{"formula": "C3Ge12Si", "sg": "R3m", "xc": "PET-MAD-S 1.6 (machine-learned potential)", "volume [A^3/atom]": 18.3}